We ran HSE06@PBE on ZnCdGeSiO6 (R3) and found that its computed band gap is 4.19 eV.
We ran PBE0@PBE on Cd2S2SeZn (I-4m2) and found that its computed band gap is 2.74 eV.
When a film with its surfaces parallel to the (110) planes of InSb (about 9 Å thick, with As for the outermost Sb) is calculated with HSE06@PBE, the computed band gap is 0.95 eV.
When Si5Ge3 (P-43m) is calculated with DFT (PBE), the computed band gap is 0.53 eV.
We ran r2SCAN meta-GGA on the (11-20) surface of C4MoSi3 (P3m1) (4.6 Å film) and found that its computed band gap is 0.21 eV.
When cubic perovskite NbO3Sr is calculated with LAK, the computed band gap is 0.00 eV.
When Nb4AlTe8 (F-43m) is calculated with RPBE, the computed band gap is 0.00 eV.
We ran PBEsol+D3(BJ) on a sheet of GeAsSe (Pnna) (3 layers) and found that its computed band gap is 1.51 eV.